First-principles data

r²SCAN+rVV10 gives single Ta atom on freestanding monolayer h-BN with one B vacancy (remark: not checked against measurements; assumes that the spin changes freely; leaving the opening costs more) a barrier to pass through the sheet from where it lands of 1.22 eV.